Simulation summary

When an Ag_Si center in beta-silicon nitride is calculated with DD-RSH-CAM, the Ag off-site displacement, q = +1 is 0.09 Å.